## 4H-SiC (space group P63mc), Ti on Si's site next to interstitial F, 4H polytype, charge 0, spin 1/2, on the quasi-cubic site of Si, about Cs symmetry, nucleus: C with 4 Si at 1.86 to 1.89 Å, 3.86 Å from the atom with the most spin, mean of 2 alike
HSE06 results
remark: this charge is never the stable one
isotropic ¹³C hyperfine coupling a: 13.5 MHz
axial ¹³C hyperfine coupling b (A∥ = a + 2b): 0.79 MHz
net spin on the atom (in its Voronoi cell): 0.007 electrons
net s spin on the atom (in its PAW sphere): 0.002 electrons
net p spin on the atom (in its PAW sphere): 0.004 electrons

## diamond (carbon), Ge–vacancy pair (Ge(C)–Va(C)), charge +1, spin 1/2, about C2h symmetry, nucleus: C with 4 C at 1.53 to 1.56 Å, 1.53 Å from the atom with the most spin, mean of 2 alike
PBEsol on HSE06 geometries results
isotropic ¹³C hyperfine coupling a: -5.35 MHz
axial ¹³C hyperfine coupling b (A∥ = a + 2b): 0.82 MHz
net spin on the atom (in its Voronoi cell): 0.003 electrons